| compound | space group | case | theory | remark | result | measured |
|---|---|---|---|---|---|---|
| BaGaSbF | P4/nmm | neutral vacancy on the F sublattice (V_F), 32 atoms/cell | DFT (r2SCAN) | - | average outward displacement of the defect's nearest neighbors 0.186 Å; largest displacement of a host atom 0.188 Å | - |
| tantalum pentoxide (Ta2O5) | Cmmm | F atom occupying an O lattice site (F_O) (site 2 of 3), F doping level: 5% | DFT (LDA) | doubtful | total spin magnetic moment of the cell 0.135 Bohr magnetons; maximum atom-resolved spin moment 0.048 Bohr magnetons | - |
| LaScPd2Ga2 | P-3m1 | - | PET-MAD-S 1.6 (machine-learned potential) | - | elastic tensor component C44 19.60 GPa; Poisson's ratio (Voigt–Reuss–Hill average) 0.352; polycrystalline P-wave velocity 3.990 km s⁻¹; transverse acoustic velocity v_T in polycrystalline form 1.908 km s⁻¹; Debye temperature from elastic constants 234.8 K | - |
| VPd2Au2 | I4/mmm | neutral vacancy on the Pd sublattice (v_Pd), 25 atoms/cell | hybrid DFT (HSE06) | - | D(E) averaged from about 0.4 eV below to about 0.4 eV above E_F 0.480 states/eV per atom | - |
| TiNbRu2 | P4/mmm | neutral Ti antisite on the Nb site (Ti_Nb), 32 atoms/cell | DFT-PBEsol | - | D(E) averaged from about 0.4 eV below to about 0.4 eV above E_F 0.723 states/eV per atom | - |
| monoclinic BaBiO3 | C2/m | K substituting for Ba, 1 in 6 | WC | - | calculated energy separation between the highest filled and lowest empty states 0.000 eV | - |
| Fe13Ge3 | Pm-3m | Au atom occupying a Fe lattice site (Au_Fe) (site 2 of 4), site fraction 1/26 | DFT (r2SCAN) | - | lattice parameter a 5.804 Å; average bond length at the dopant site (8 nearest neighbors) 2.580 Å; ΔV/V (per-atom volumes) 1.817 % | - |
| nickel pyrophosphate (Ni2P2O7) | C2/m | (110) face, 9.9-Å-thick slab | r²SCAN+rVV10 | not the ground state; doubtful: it includes the strain energy of another functional's geometry | surface energy γ 0.78 J m⁻² | - |
| zinc tantalate (ZnTa2O6) | P4_2/mnm | Mo atom occupying a Zn lattice site (Mo_Zn), site fraction 1/4 | DFT (r2SCAN) | - | total spin magnetic moment of the cell 2 Bohr magnetons | - |
| Sn3Ge6Si | Cm | Sb substituting for Sn (site 1 of 3), 1 in 9 | hybrid DFT (HSE06) | - | energy of substitution 0.80 eV | - |
| elpasolite K2NaCrF6 | - | Sn atom occupying a Cr lattice site (Sn_Cr), site fraction 1/4 | DFT (LDA) | - | total spin magnetic moment of the cell 10 Bohr magnetons; maximum atom-resolved spin moment 2.958 Bohr magnetons | - |
| zircon-type hafnium silicate | - | Pd atom occupying a Si lattice site (Pd_Si), site fraction 1/8 | hybrid DFT (HSE06) | - | calculated maximum bandgap in the neighbourhood of the Fermi energy 3.637 eV; calculated energy separation between the highest filled and lowest empty states 2.757 eV | undoped HfSiO4 (amorphous): band gap = 6.0 eV |